First-principles data

| crystal | space group | case | functional | frequency at 50% cumulative lattice thermal conductivity [cm⁻¹] | frequency at 90% cumulative lattice thermal conductivity [cm⁻¹] |
|---|---|---|---|---|---|
| FeCr₂SeS₃ | Cm | absolute temperature 300 K | r²SCAN | 62 | 153 |
| CaSi₂B₂O₈ | P1̄ | absolute temperature 600 K | r²SCAN | 145 | 735 |